* orthorhombic Al$_2$B$_2$N$_2$AsP in Pmm2, #25: MACE-MPA-0+D3(BJ) (machine-learned potential) (remark: doubtful: it relaxed to a cell whose proportions differ from the given one's by over 8%) energy of mixing from AlBNAs and AlBNP in the P-6m2 structure 0.279 meV/atom